DFT results

r2SCAN+rVV10 gives the reaction Hf(NMe2)4 → Hf(NMe2)3* + NMe2* (Hf(NMe2)4 = tetrakis(dimethylamido)hafnium) at a full inhibitor layer of benzotriazole (bound by benzotriazole → C6H5N3*; 1.9 per nm²) on bare Ru(0001) (1.57 nm² cell) (remark: an unconfirmed saddle) a Hf–N distance of the forming or breaking bond in the activated complex of 3.09 Å, a Hf–Ru distance of the forming or breaking bond in the activated complex of 3.36 Å and a N–Ru distance of the forming or breaking bond in the activated complex of 2.09 Å.
r2SCAN+rVV10 predicts that the reaction HfCp(NMe2)3 → Hf(C5H5)(NMe2)2* + NMe2* (HfCp(NMe2)3 = (cyclopentadienyl)tris(dimethylamido)hafnium) at a full inhibitor layer of 1,3-dimethylimidazol-2-ylidene (bound by IMe → C5H7N2* + ½ H2; 3.4 per nm²), less one molecule per cell, on clean (111) facet of Cu (slab cell with a surface area of 1.48 nm²) (remark: the inhibitors move aside, over an unknown barrier) has a Hf–N distance of the forming or breaking bond in the activated complex of 3.41 Å and a N–Cu distance of the forming or breaking bond in the activated complex of 2.06 Å.